{"compound": "Mo3TeSe5", "system": "ultrathin sheet", "method": "PW91", "remark": "doubtful: it includes the strain energy of another functional's geometry", "mixing energy relative to isostructural MoTe2 and MoSe2 sheets [meV/atom]": 5.983}